First-principles data

Ti$_{3}$GeN$_{2}$ (P6$_{3}$/mmc, hexagonal) / r²SCAN / density of states N(E) averaged over approximately E$_{F}$ ± 0.4 eV 0.437 states/eV per atom
GaSiO3 (P-31m), (11-20) surface, 9.4 Å film / TASK / E$_{vac}$ − E$_{CBM}$ 2.73 eV
La$_{2}$PtAl (R3m, rhombohedral), $\mathrm{Sn_{Al}}$, 1 out of 8 / PET-OMAD-S (machine-learned potential) (remark: doubtful: it relaxed to a cell whose proportions differ from the given one's by over 8%) / ΔE$_{sub}$ -0.26 eV
L12 Fe$_{3}$Ge, $\mathrm{Pd_{Ge}}$, 1 out of 8 / r²SCAN (remark: doubtful: the k-mesh, or the interpolation on it, may be too coarse) / total spin magnetic moment of the cell 60.85 Bohr magnetons
Y$_{3}$GeC (Cmcm, orthorhombic), $\mathrm{Ge_{C}}^{0}$, 30-atom supercell / r²SCAN / average outward relaxation of the first-neighbor shell around the defect 0.225 Å / largest displacement of a host atom 0.271 Å
LaTi2Ir2 (I4/mmm), neutral La vacancy, 25-atom cell / r²SCAN / average outward relaxation of the first-neighbor shell around the defect -0.004 Å / largest displacement of a host atom 0.084 Å
PtAg$_{3}$ (Pm-3m, cubic), $\mathrm{Bi_{Ag}}$, 1 out of 24 / GGA-PBEsol / density of states N(E) averaged over approximately E$_{F}$ ± 0.4 eV 0.275 states/eV per atom
Nb6MoRu (I4/mmm) / SevenNet-0 (machine-learned potential) / isotropic shear modulus μ (Hill approximation) 16.50 GPa / Young's modulus (Voigt–Reuss–Hill average) 48.26 GPa / elastic stiffness coefficient c$_{11}$ 244.7 GPa / elastic stiffness coefficient c$_{12}$ 211.3 GPa / elastic stiffness coefficient c$_{13}$ 192.2 GPa / elastic stiffness coefficient c$_{33}$ 245.1 GPa
ZnV$_{2}$O$_{6}$ (zinc metavanadate) (Amm2, orthorhombic), $\mathrm{Vac_{O}}^{0}$ (2-fold site), supercell size: 36 atoms, reference: pure elements / DFT-LDA (remark: doubtful: it includes the strain energy of another functional's geometry) / formation energy E$_{f}$ 4.82 eV
ordered Ta$_{0.5}$Nb$_{0.5}$Pt$_{2}$Al$_{5}$ (Cmmm, orthorhombic) / HSE / density of states N(E) averaged over approximately E$_{F}$ ± 0.4 eV 0.311 states/eV per atom / isotropic shear modulus μ (Hill approximation) 69.20 GPa / Young's modulus (Voigt–Reuss–Hill average) 179.6 GPa / highest zone-center phonon frequency of the computed cell 417.8 1/cm / Poisson's ratio (Voigt–Reuss–Hill average) 0.298 / v$_{L}$ (polycrystal) 5.164 km/s
Cu$_{3}$PSe$_{4}$ (copper selenophosphate) (Pmn2$_{1}$, orthorhombic), $\mathrm{Te_{Cu}}$ (site 2 of 2), 1 out of 12 / r²SCAN (remark: doubtful: the result may have an error that comes from the set-up or the analysis) / average bond length at the dopant site (4 nearest neighbors) 2.796 Å
Fe$_{2}$Pd$_{5}$(001) slab (C2/c, monoclinic), 10.5-Å-thick slab / GGA-PBEsol / surface energy γ 2.04 J/m2
Al$_{2}$BAs$_{3}$(100) slab (I-4m2, tetragonal), 5.6-Å-thick slab / SCAN+rVV10 (remark: doubtful) / work function φ 5.24 eV
chalcopyrite cadmium germanium phosphide, $\mathrm{Cu_{Ge}}$, 1 out of 10 / r²SCAN / length of lattice vector a 5.731 Å / c-axis lattice parameter 10.87 Å / average bond length at the dopant site (4 nearest neighbors) 2.258 Å / relative change in mean atomic volume -0.660 %
Ta$_{2}$S, $\mathrm{Cl_{S}}$ in a sheet, 1 out of 8 / r²SCAN / ΔE$_{sub}$ 0.71 eV
NbCr (Pm-3m), (110) surface, 4.3 Å film / r²SCAN / net spin moment 1.01 Bohr magnetons per atom
CaLaYAg(110) slab (P4mm, tetragonal), 7.7-Å-thick slab / GAM (remark: doubtful: it includes the strain energy of another functional's geometry) / surface energy γ 0.82 J/m2
CaO$_{3}$ (Aea2, orthorhombic) / r²SCAN / volume per atom 12.1 A^3/atom
Ta$_{2}$V$_{3}$Ni (R-3m, rhombohedral) / BEEF-vdW / density of states N(E) averaged over approximately E$_{F}$ ± 0.4 eV 1.137 states/eV per atom
Hf$_{4}$Zr$_{2}$VSb$_{2}$ (Amm2, orthorhombic) / PBEsol+DMFT / maximum PM-phase persistent d-shell moment 0.240 Bohr magnetons / largest instantaneous d-electron local moment 1.891 Bohr magnetons / quasiparticle mass enhancement factor m*/m$_{b}$ 1.059
Ta$_{5}$Ru$_{3}$(110) slab (P4/mmm, tetragonal), 9.0-Å-thick slab / MACE-MPA-0 (machine-learned potential) / surface energy γ 2.30 J/m2
ordered GaP$_{0.2}$As$_{0.6}$Sb$_{0.2}$(010) slab (Cm, monoclinic), 6.0-Å-thick slab / HSE / average nearest-neighbor distance 2.430 Å / slab thickness d between the centres of the outermost atoms 4.848 Å / shortest nearest-neighbor distance 2.330 Å
CaNb$_{11}$Au$_{4}$ (C2, monoclinic), dopant pair: middle / PET-OMAD-S (machine-learned potential) / defect–defect interaction energy (negative if attractive) -0.114 eV
Sn$_{5}$Ge$_{7}$ (Cm, monoclinic), $\mathrm{Sb_{Sn}}$ (site 2 of 5), 1 out of 10 / r²SCAN / length of lattice vector a 22.08 Å / lattice constant b 4.327 Å / c-axis lattice parameter 7.012 Å / average bond length at the dopant site (4 nearest neighbors) 2.778 Å / relative change in mean atomic volume 0.586 %
RbAg$_{3}$Te$_{2}$(110) slab (C2/m, monoclinic), 13.0-Å-thick slab / rev-vdW-DF2 / calculated E$_{g}$^dir 0.696 eV
PdRhSe3 (R-3), (10-10) surface, 3.7 Å film / GGA-PBEsol / ionisation energy 5.04 eV
Cd$_{4}$Zn$_{3}$Te$_{7}$ (Imm2, orthorhombic) / DD-r2SCANH / calculated largest energy gap near the Fermi level 1.841 eV / calculated ε(lowest unoccupied) − ε(highest occupied) 1.841 eV
Mg$_{4}$PbP$_{2}$As$_{2}$ (P4/mmm, tetragonal), $\mathrm{Ge_{As}}$ (4-fold site), 1 out of 8 / r²SCAN / ΔE$_{sub}$ 0.17 eV
Au$_{5}$Ag$_{4}$In$_{6}$ (Cm, monoclinic), $\mathrm{Pb_{Ag}}$ (site 3 of 4), 1 out of 12 / GGA-PBEsol / ΔE$_{sub}$ -0.41 eV
GeSbTe$_{3}$ (P2$_{1}$/m, monoclinic), ultrathin sheet, 2-layer slab / SOGGA / work function φ 4.83 eV
Ag7Al (I4/mmm), (100) surface, 8.1 Å film / EV93 / calculated E$_{g}$ 0.00 eV
LaY$_{2}$Cu$_{2}$Al$_{7}$ (C2/m, monoclinic), $\mathrm{La_{Cu}}^{0}$, supercell size: 36 atoms, reference: pure elements / r²SCAN / formation energy E$_{f}$ 3.30 eV